Task: estimate the r²SCAN+rVV10 result for SnEuP (P4/nmm).
Answer: magnetic moment 2.2 μB per atom

Q: What does r2SCAN give for V5Ru6Ge (P2/m)?
A: The Vzz at the Ge nucleus is -1.76 ×10²¹ V/m², the asymmetry parameter of the electric field gradient at Ge is 0.47, the Ge quadrupolar coupling constant CQ (absolute value) is 8.34 MHz and the highest Ge NQR frequency is 1.36 MHz.